{"compound": "orthorhombic ScLiAlSn", "space_group": "No. 47", "method": "hybrid DFT (HSE06)", "V/N [A^3/atom]": 19.0}
{"compound": "inverse Heusler Mn2CoGe", "space_group": "F-43m", "system": "-0.75% biaxial strain in the (001) plane", "method": "PBEsol+SOC", "remark": "doubtful", "electronic DOS in a window of about ±0.2 eV centered on the Fermi energy [states/eV per atom]": 0.824, "largest local magnetic moment (spin contribution) [μB]": 2.632, "maximum absolute site-resolved orbital moment m_orb [μB]": 0.026}
{"compound": "monoclinic Au₂HgSiSSe₃", "space_group": "No. 8", "method": "r2SCAN-L", "effective mass of electrons [m_e]": 0.41}
{"compound": "trigonal GaGeP", "space_group": "No. 156", "method": "hybrid DFT (HSE06)", "calculated band-gap energy [eV]": 1.51}
{"compound": "tetragonal Ta₂B", "space_group": "No. 140", "method": "hybrid DFT (HSE06)", "electronic DOS in a window of about ±0.2 eV centered on the Fermi energy [states/eV per atom]": 0.342}
{"compound": "orthorhombic NbW₃S₄Se₄", "space_group": "No. 44", "system": "uniaxial [001] strain of +1%", "method": "rVV10", "electronic DOS in a window of about ±0.4 eV centered on the Fermi energy [states/eV per atom]": 0.337, "strain energy Es [meV atom⁻¹]": 1.142, "uniaxial stress (+ tensile, − compressive) [GPa]": 1.668}
{"compound": "YInMn2O7", "space_group": "Imma", "method": "r2SCAN+rVV10", "V/N [A^3/atom]": 10.7}
{"compound": "orthorhombic KCO₂H", "space_group": "No. 63", "system": "ε_biax = +2% in the (100) plane, all other strains zero", "method": "hybrid DFT (HSE06)", "calculated band-gap energy [eV]": 6.22}
{"compound": "rhombohedral Cd₃ZnS₂Te₂", "space_group": "No. 160", "method": "DFT (PBEsol)", "V/N [A^3/atom]": 27.7}
{"compound": "tetragonal NaAlSiS₄", "space_group": "No. 82", "method": "DFT (PBEsol)", "calculated band-gap energy [eV]": 3.92}
{"compound": "orthorhombic Ta₃Pd", "space_group": "No. 65", "method": "DFT (PBEsol)", "transverse acoustic velocity vT in polycrystalline form [km/s]": 2.026, "Debye temperature from elastic wave velocities [K]": 265.3}
{"compound": "Cd3SbI3", "space_group": "Pm", "method": "HSE12", "calculated band-gap energy [eV]": 1.77}